First-principles data

compound	case	method	remark	result
O adatom on fcc Ir(110), one per surface cell	periodic surface cell of 125 Å²	r²SCAN	-	d_Ir-O (mean, added atom–substrate bonds) 1.90 angstrom
thin melt-quenched SiO2 film on fcc Ir(100)	38 atoms/nm² layer, averaged over 2 samples, 118 Å² surface cell	r²SCAN	a learned potential made the layer	d_Ir-O (mean, added atom–substrate bonds) 2.08 angstrom; d_Ir-Si (mean, added atom–substrate bonds) 2.51 angstrom